Compound; Case; Functional; Remark; log10 of the site-normalized net reaction rate in s⁻¹ at 150 °C, with competing channels neglected; log10 of the site-normalized net reaction rate in s⁻¹ at 250 °C, with competing channels neglected; log10 of the site-normalized net reaction rate in s⁻¹ at 350 °C, with competing channels neglected
a-HfO2 with an OH site density of 6.7 sites/nm²; "reaction O-H* + HfCp(NMe2)3 → O-Hf(C5H5)(NMe2)2* + HNMe2 (HfCp(NMe2)3 = (cyclopentadienyl)tris(dimethylamido)hafnium) at a full inhibitor layer of butylamine (bound by BuNH2 + OH* → C4H10N* + H2O; 4.2 per nm²), less one molecule per cell,, 1.19 nm² cell, gas at 10 Pa"; transition-state theory on rev-vdW-DF2//r²SCAN+rVV10; "not checked against measurements; a surface atom is drawn up, over an unknown barrier; from a constrained structure, not a true saddle; one patch of a glass that a learned potential made; the separated products may be too high; the top may be a constrained point on the way into the layer; with estimated vibrations"; -16.5; -14.7; -13.5